Computed values

Calculations on interstitial N diffusion in intermetallic Ru<sub>2</sub>Al<sub>3</sub> (space group I4/mmm) (fastest direction, in the (001) plane, at 1 bar N<sub>2</sub>, assuming a dilute solution and no compound formation) with PBEsol + harmonic transition-state theory on rescaled r2SCAN geometries and vibrations (remark: not checked against measurements; reaching this path from the most stable site may cost more) yield a log10 of the permeability in atoms/(m s) (100 °C) of -2.3, a log10 of the permeability in atoms/(m s) (400 °C) of 6.6 and a log10 of the permeability in atoms/(m s) (800 °C) of 10.8.
With RPBE + harmonic transition-state theory on rescaled r2SCAN geometries and vibrations, we obtain for interstitial Cl diffusion in ruthenium monoaluminide (space group Pm-3m) (HCl/H<sub>2</sub> atmosphere at 1 bar per gas, treated as a dilute solid solution with no compound precipitation) (remark: not checked against measurements; the small cell strains the saddle, raising its energy) a log10 of the permeability in atoms/(m s) (100 °C) of -78.3, a log10 of the permeability in atoms/(m s) (400 °C) of -35.7 and a log10 of the permeability in atoms/(m s) (800 °C) of -15.9.
With r2SCAN+rVV10 + harmonic transition-state theory on rescaled r2SCAN geometries and vibrations, we obtain for N migration by the interstitial mechanism in RhAl (space group Pm-3m) (under 1 bar of N2, as if the solution stayed dilute and no compound formed) (remark: not checked against measurements) a log10 of the permeability in atoms/(m s) (100 °C) of -23.3, a log10 of the permeability in atoms/(m s) (400 °C) of -4.9 and a log10 of the permeability in atoms/(m s) (800 °C) of 3.7.
Calculations on interstitial O diffusion in gold dialuminide (space group Fm-3m) (H<sub>2</sub>O/H<sub>2</sub> atmosphere at 1 bar per gas, treated as a dilute solid solution with no compound precipitation) with r2SCAN+rVV10 + harmonic transition-state theory on rescaled r2SCAN geometries and vibrations (remark: not checked against measurements) yield a log10 of the permeability in atoms/(m s) (100 °C) of 11.6, a log10 of the permeability in atoms/(m s) (400 °C) of 15.6 and a log10 of the permeability in atoms/(m s) (800 °C) of 17.6.
Calculations on interstitial C diffusion in copper dialuminide (space group I4/mcm) (along [001], the fastest diffusion direction, p(CH<sub>4</sub>) = p(H<sub>2</sub>) = 1 bar, assuming a dilute solution and no compound formation) with r2SCAN + harmonic transition-state theory (remark: not checked against measurements) yield a log10 of the permeability in atoms/(m s) (100 °C) of -11.4, a log10 of the permeability in atoms/(m s) (400 °C) of 6.2 and a log10 of the permeability in atoms/(m s) (800 °C) of 14.6.
Calculations on interstitial O diffusion in metallic silver (space group Fm-3m) (O<sub>2</sub> atmosphere at 1 bar, treated as a dilute solid solution with no compound precipitation) with RPBE + harmonic transition-state theory on rescaled r2SCAN geometries and vibrations (remark: the same calculation in r2SCAN missed its lab check on diffusivities) yield a log10 of the permeability in atoms/(m s) (100 °C) of 5.7, a log10 of the permeability in atoms/(m s) (400 °C) of 11.2 and a log10 of the permeability in atoms/(m s) (800 °C) of 13.9.
With PBEsol + harmonic transition-state theory on rescaled r2SCAN geometries and vibrations, we obtain for H migration by the interstitial mechanism in Ni3Si (space group Pm-3m) (no tunneling, under 1 bar of H2, as if the solution stayed dilute and no compound formed) (remark: not checked against measurements) a log10 of the permeability in atoms/(m s) (800 °C) of 14.8.
Calculations on interstitial F diffusion in nickel monosilicide (space group Pnma) (kick-out path with F replacing lattice Si, fastest axis [010], F<sub>2</sub> pressure of 1 bar, dilute limit, compound formation neglected) with r2SCAN+rVV10 + harmonic transition-state theory on rescaled r2SCAN geometries and vibrations (remark: not checked against measurements) yield a log10 of the permeability in atoms/(m s) (100 °C) of 1.7, a log10 of the permeability in atoms/(m s) (400 °C) of 9.0 and a log10 of the permeability in atoms/(m s) (800 °C) of 12.5.
Calculations on interstitial O diffusion in elemental rhodium (space group Fm-3m) (H<sub>2</sub>O/H<sub>2</sub> atmosphere at 1 bar per gas, treated as a dilute solid solution with no compound precipitation) with RPBE + harmonic transition-state theory on rescaled r2SCAN geometries and vibrations (remark: the same calculation in r2SCAN missed its lab check on diffusivities) yield a log10 of the permeability in atoms/(m s) (100 °C) of -46.9, a log10 of the permeability in atoms/(m s) (400 °C) of -16.9 and a log10 of the permeability in atoms/(m s) (800 °C) of -2.8.
With RPBE + harmonic transition-state theory on rescaled r2SCAN geometries and vibrations, we obtain for interstitial S diffusion in ruthenium monosilicide (space group Pm-3m) (H<sub>2</sub>S/H<sub>2</sub> atmosphere at 1 bar per gas, treated as a dilute solid solution with no compound precipitation) (remark: not checked against measurements; the small cell strains the interstitial, raising its energy; the small cell strains the saddle, raising its energy) a log10 of the permeability in atoms/(m s) (100 °C) of -82.0, a log10 of the permeability in atoms/(m s) (400 °C) of -36.6 and a log10 of the permeability in atoms/(m s) (800 °C) of -15.5.
Calculations on H migration by the interstitial mechanism in Co (space group P63/mmc) (ferromagnetic, no tunneling, in the fastest direction, nearly isotropic, under 1 bar of H2, as if the solution stayed dilute and no compound formed) with PBEsol + harmonic transition-state theory on rescaled RPBE geometries and vibrations (remark: the same calculation in RPBE missed its lab check on activation energies; beyond the dilute limit, so only a formal value) yield a log10 of the permeability in atoms/(m s) (100 °C) of 12.5.
With r2SCAN + harmonic transition-state theory, we obtain for interstitial F diffusion in copper (space group Fm-3m) (HF/H<sub>2</sub> atmosphere at 1 bar per gas, treated as a dilute solid solution with no compound precipitation) (remark: not checked against measurements) a log10 of the permeability in atoms/(m s) (100 °C) of -24.9, a log10 of the permeability in atoms/(m s) (400 °C) of -5.8 and a log10 of the permeability in atoms/(m s) (800 °C) of 3.1.